1. BiF3 (space group Ama2): r²SCAN E_form -2.59 eV per atom; vs observed: BiF3 (phase not stated): formation enthalpy -910.8 kJ/mol (298 K)
2. Fe3C-type Pt3Si: PBE V/N 15.2 Å3/atom
3. orthorhombic calcium cyanamide (space group #36): r²SCAN magnetic moment per atom 0.00 μB per atom
4. orthorhombic Np3Si4 (space group #65): r²SCAN highest magnetic moment on any atom 3.71 Bohr magnetons, magnitude of the spin polarisation of the Fermi-level density of states 12 %
5. CsKPtP2 (space group Pc): r²SCAN magnetic moment per atom 0.00 μB per atom
6. monoclinic MgF2·4H2O (space group #14): G₀W₀@r²SCAN lowest direct r2SCAN+G0W0 bandgap 10.35 eV, smallest vertical gap minus band gap by single-shot GW on r2SCAN orbitals 0.17 eV
7. rhombohedral potassium bromate (space group #160): r²SCAN E_form -0.67 eV per atom; vs observed: formation enthalpy -360.2 kJ/mol (298 K)
8. Li2BaSi (space group R-3m): r²SCANh magnetic moment per atom 0.00 μB per atom